Calculated properties

Q: What does DFT (r2SCAN) give for tetragonal CoGeLa (P4/nmm)?
A: The calculated bandgap energy is 0.00 eV.

Q: What does rev-vdW-DF2 give for AgPS4 (P-1)?
A: The interchain binding energy is 101 meV/Å and the energy of the isolated chain relative to the most stable bulk phase is 171 meV/Å.

Task: estimate the r2SCAN+rVV10 result for monoclinic Rh$_2$Se$_5$Si (C2/m).
Answer: V/N 21.1 Å³/atom

Task: estimate the DFT (r2SCAN) result for monoclinic Mn$_3$NiSi$_4$ (P2$_1$).
Answer: calculated bandgap energy 0.00 eV

Q: What does hybrid DFT (HSE06) give for rhombohedral CuN$_3$Zr$_2$ (R-3m)?
A: The calculated bandgap energy is 2.36 eV.

Q: What does DFT (r2SCAN) give for W5Be4B2 (I4/mmm)?
A: The modulus of elasticity in shear is 132 GPa and the E is 334 GPa.

Task: estimate the hybrid DFT (HSE06) result for monoclinic AgCo$_2$O$_4$ (C2/m).
Answer: V/N 10.0 Å³/atom

Q: What does DFT (r2SCAN) give for monoclinic N$_5$Nb$_2$SrTi (P2$_1$/m)?
A: The formation energy from the elements is -1.38 eV/atom.

Task: estimate the r2SCAN+DMFT at 600 K with a fixed double counting, paramagnetic result for orthorhombic CrMo$_3$PtRh$_{11}$ (Amm2).
Answer: paramagnetic DMFT band gap 0.0 eV, m*/m$_{band}$ (DMFT) 1.42, instantaneous local moment (DFT+DMFT) 2.56 Bohr magnetons and DMFT local moment m$_{loc}$ on long timescales 1.42 Bohr magnetons

Q: What does DFT (r2SCAN) give for monoclinic BaGe$_2$N$_5$Nb (P2$_1$/c)?
A: The net magnetic moment μ is 0.00 μ_B/atom.

Task: estimate the r2SCAN+U result for orthorhombic CoNiO$_2$ (Pnnm).
Answer: net magnetic moment μ 0.00 μ_B/atom

Task: estimate the the learned potential PET-OMATPES, at its own relaxed structure and not DFT's result for orthorhombic Sb$_4$V$_3$ (Fmmm).
Answer: equilibrium volume predicted by a machine-learned interatomic potential 23.65 Å³/atom, formation energy from a machine learning potential at its own optimized geometries -0.153 eV/atom and formation energy with respect to competing phases, with relaxations and energies from the same ML interatomic potential 30 meV/atom

Q: What does hybrid DFT (HSE06) give for monoclinic CoLi$_2$O$_{12}$P$_4$ (P2/c)?
A: The calculated direct gap E$_g$^dir is 5.05 eV, the ρ is 2.48 g/cm^3 and the decomposition energy ΔE$_d$ (compound minus competing phases) is 34 meV/atom.

Task: estimate the DFT (r2SCAN) result for ScKr2F7 (P4mm).
Answer: V/N 17.4 Å³/atom

Task: estimate the r2SCAN+U result for SrCuCrF6 (P212121).
Answer: ρ 4.32 g/cm^3 and decomposition energy ΔE$_d$ (compound minus competing phases) 84 meV/atom

Q: What does DFT (r2SCAN) give for the (30-31) surface plane of hexagonal Co$_3$Ni (P6$_3$/mmc)?
A: The work function Φ is 4.75 eV.